First-principles data

TiRuIrAl [P4mm] (at 9 GPa) was studied in DFT-PBEsol, where its ΔV/V equals -3.446 %.
trigonal HfTi₂MoN₄ [P3m1] (at 6 GPa) was studied in DFT-PBE, where its ΔV/V equals -2.039 %.
Within DFT (LDA), trigonal Cu₂ZnSnO₄ [P3̄m1] (at 4 GPa) is found to have a ΔV/V of -3.210 %.
trigonal TaW₂Mo₂C₅ [P3m1] (at 1.5 GPa) was studied in DFT-PBE, where its ΔV/V equals -0.427 %.
Within DFT-PBE, monoclinic GaAl₂BAs₄ [Cm] (at 3 GPa) is found to have a ΔV/V of -6.098 %.
Within DFT-PBE, tetragonal La₂FeAlO₆ [P4/mmm] (at 20 GPa) is found to have a ΔV/V of -8.449 %.
Within DFT-PBE, trigonal ScYAl₂O₆ [P3̄m1] (at 10 GPa) is found to have a ΔV/V of -4.842 %.
Within DFT-PBE, rhombohedral GaAlO₃ [R32] (at 7.5 GPa) is found to have a ΔV/V of -3.219 %.
Sn2CO2 [I-4m2] (at 6 GPa) was studied in DFT-PBEsol, where its ΔV/V equals -5.371 %.
Within DFT-PBE, rhombohedral ordered InP₀.₅Sb₀.₅ [R3m] (at 6 GPa) is found to have a ΔV/V of -9.885 %.
Within DFT-PBEsol, rhombohedral Si₃C [R3m] (at 5 GPa) is found to have a ΔV/V of -3.877 %.
Within DFT-PBE, trigonal MgCuZn₄O₆ [P3m1] (at 8 GPa) is found to have a ΔV/V of -5.424 %.
rhombohedral FeCoNi₂ [R3m] (at 3 GPa) was studied in DFT-PBEsol, where its ΔV/V equals -1.346 %.
ZnSnO3 [R32] (at 2.5 GPa) was studied in DFT-PBEsol, where its ΔV/V equals -1.409 %.
SrAl2TiO6 [R32] (at 5 GPa) was studied in DFT-r2SCAN, where its ΔV/V equals -2.701 %.
tetragonal YNbO₄ [P4̄m2] (at 6 GPa) was studied in DFT-PBEsol, where its ΔV/V equals -3.097 %.
Within DFT-PBE, PbSn [I-4m2] (at 2 GPa) is found to have a ΔV/V of -4.278 %.
hexagonal NbSiC₂ [P6₃mc] (at 4 GPa) was studied in DFT-PBE, where its ΔV/V equals -2.015 %.
Within DFT-PBE, trigonal TiYO₃ [P3m1] (at 20 GPa) is found to have a ΔV/V of -11.26 %.
Within DFT-PBEsol, tetragonal NaNbO₂S [P4/mmm] (at 15 GPa) is found to have a ΔV/V of -8.531 %.
tetragonal LaAgOSe [I4₁md] (at 4 GPa) was studied in DFT-PBEsol, where its ΔV/V equals -4.646 %.
hexagonal WReS₄ [P6̄m2] (at 1.5 GPa) was studied in rev-vdW-DF2, where its ΔV/V equals -3.468 %.
tetragonal LiInO₂ [I4₁/amd] (at 20 GPa) was studied in DFT-PBEsol, where its ΔV/V equals -13.49 %.
hexagonal Na₂AlBC₂ [P6̄m2] (at 4 GPa) was studied in DFT-PBEsol, where its ΔV/V equals -4.693 %.
Within DFT-r2SCAN, tetragonal Hf₂N [P4₂/mnm] (at 4 GPa) is found to have a ΔV/V of -1.834 %.
Within DFT-PBE, tetragonal Pb₂BiTaO₆ [P4/mmm] (at 3 GPa) is found to have a ΔV/V of -2.618 %.
trigonal ordered In₁.₅Al₁.₅NAs₂ [P3m1] (at 0.5 GPa) was studied in DFT-PBEsol, where its ΔV/V equals -0.650 %.
trigonal Cd₄Zn₂S₅Te [P3m1] (at 0.5 GPa) was studied in DFT-PBE, where its ΔV/V equals -0.922 %.
3R-WSe₂ [R3m] (at 2 GPa) was studied in PBE+D3(BJ), where its ΔV/V equals -3.399 %.
Within DFT-PBE, rhombohedral MnSe [R3̄m] (at 6 GPa) is found to have a ΔV/V of -7.422 %.
trigonal Pb₃GeSn₂ [P3m1] (at 4 GPa) was studied in DFT-r2SCAN, where its ΔV/V equals -8.374 %.
tetragonal AgCuSn [I4mm] (at 16 GPa) was studied in DFT-r2SCAN, where its ΔV/V equals -11.96 %.